Formula  Symmetry  Functional  Result
cubic Zr6NbIn  #200  DFT-r2SCAN  closest Zr–Zr contact distance 2.79 angstrom; d_NN(Zr–Nb) 3.14 angstrom; d_NN(Zr–In) 3.15 angstrom
tetragonal Y2ZrGa9  #123  DFT-r2SCAN  closest Ga–Ga contact distance 2.90 angstrom; d_NN(Zr–Ga) 2.90 angstrom; d_NN(Y–Ga) 2.97 angstrom
SrCu2CdF8  I-4  DFT-r2SCAN  d_NN(Cu–F) 1.89 angstrom; d_NN(Cd–F) 2.29 angstrom; d_NN(Sr–F) 2.43 angstrom
CuPuBr5  C2/c  r2SCAN+rVV10  d_NN(Cu–Br) 2.39 angstrom; d_NN(Pu–Br) 2.75 angstrom